[r²SCAN] Ni₃PdGe₂ (space group P4mm): D_calc = 9.202 g cm⁻³, nearest-neighbor distance averaged over all atoms = 2.357 Å, a-axis lattice constant = 3.557 Å, unit-cell edge length c = 6.100 Å, average Pd-site bond length (13 nearest neighbors) = 2.798 Å
[r²SCAN] Sc₆AsP₂S₃ (space group C2/m): electronic DOS in a window of about ±0.4 eV centered on the Fermi energy = 0.383 states/eV per atom, highest Gamma-point phonon wavenumber of the calculated cell = 348.5 cm^-1, formation energy referenced to the R3̄m phases of Sc₂AsS and Sc₂PS = 1.483 meV atom⁻¹
[PBEsol] BiYO₄ (space group I4₁/amd) (remark: doubtful): harmonic average of the effective mass of holes over crystal directions = 1.552 m_0
[PBEsol] Sc6Se3TeO2 (space group C2/m): mean atomic volume = 17.4 Å3/atom
[PBEsol] Zn₂NiSr (space group R3m): theoretical energy band gap = 0.00 eV
[rev-vdW-DF2] ZrHf₃CN₃ (space group Immm): electronic DOS in a window of about ±0.2 eV centered on the Fermi energy = 0.260 states/eV per atom
[PBEsol] MgInAlO4 (space group R3m), +1% uniaxial strain along [0001]: mean atomic volume = 11.2 Å3/atom
[r²SCAN] SnHgCu₂Se₂Te₂ (space group Fmm2), -0.5% [010] uniaxial strain: a-axis lattice constant = 8.537 Å, lattice constant b = 8.599 Å, unit-cell edge length c = 11.94 Å, D_calc = 6.512 g cm⁻³, nearest-neighbor distance averaged over all atoms = 2.531 Å, d_min(Cu–first shell) = 2.447 Å
[HSE06] Ni₄Sr₃BaSi₄ (space group I4mm), +2.25% biaxial (100) strain at constant perpendicular cell length: theoretical energy band gap = 0.00 eV
[PBEsol+D3(BJ)] CdRbP (space group P6₃/mmc): harmonic average of the effective mass of holes over crystal directions = 0.095 m_0, polycrystalline shear modulus in the Voigt-Reuss-Hill approximation = 24.23 GPa, modulus of elasticity (Hill average) = 59.57 GPa, C11 = 103.7 GPa, C12 = 38.82 GPa
[HSE06] Li2MnSnSe4 (space group I-4), +1.5% biaxial strain in the (001) plane: a-axis lattice constant = 6.059 Å, unit-cell edge length c = 11.34 Å, D_calc = 4.017 g cm⁻³, nearest-neighbor distance averaged over all atoms = 2.555 Å, d_min(Mn–first shell) = 2.561 Å, largest Mn–ligand distance in the first coordination shell = 2.561 Å; vs measured: unstrained Li2MnSnSe4 (orthorhombic): density 4.126 g/cm³ (calculated from X-ray cell)
[r²SCAN] Au₄Ru₂Sc₃Zr₃ (space group I4/mmm): C33 = 190.3 GPa, C44 = 47.22 GPa, Poisson's ratio (Voigt–Reuss–Hill average) = 0.358, longitudinal sound speed in the polycrystalline material = 4.429 km s⁻¹, v_t (polycrystal) = 2.084 km s⁻¹, θ_D^el = 263.1 K
[r²SCAN] HgMgS₂ (space group Cm): a-axis lattice constant = 7.130 Å, lattice constant b = 3.799 Å, unit-cell edge length c = 7.159 Å, D_calc = 5.410 g cm⁻³, nearest-neighbor distance averaged over all atoms = 2.414 Å, lattice parameter β (conventional cell) = 113.8 °
[HSE06] InScY₂N₄ (space group Pmm2): theoretical smallest direct gap = 1.867 eV
[LDA] CdBeGeS₃O (space group P1), +2% biaxial strain parallel to (010): theoretical energy band gap = 1.54 eV
[PBEsol] GaInB₂Sb₄ (space group Amm2): θ_D^el = 266.4 K
[PBEsol] Cs₂Te₅ (space group C2/m): θ_D^el = 124.8 K
[HSE06+D3(BJ)] Ga₆In₂Se₇S (space group P3m1), +1% biaxial strain parallel to (0001): theoretical smallest direct gap = 1.325 eV, E(ε) − E(0) = 1.762 meV atom⁻¹, mean biaxial stress (tension positive) = 1.138 GPa
[PBEsol] Al₄PAsSb₂ (space group I4̄): heat of formation = -0.29 eV atom⁻¹
[r²SCAN] AlGa₂As₃ (space group Pmm2) (remark: without LO-TO splitting): highest optical phonon frequency at Γ = 372 cm^-1
[PBEsol] Co₂Ru₄NbTa (space group I4/mmm): softest optical mode frequency at q = 0 (negative if unstable) = 74.39 cm^-1
[r2SCAN+rVV10] VAu₃Se₄ (space group P4̄3m): harmonic average of the effective mass of holes over crystal directions = 0.387 m_0
[PBEsol] ZnCoRuTa (space group F4̄3m): incompressibility = 241 GPa
[HSE06] 10H-ZnS: theoretical energy band gap = 3.41 eV; vs measured: ZnS (zincblende, F-43m): band gap 3.66 eV (300 K, direct)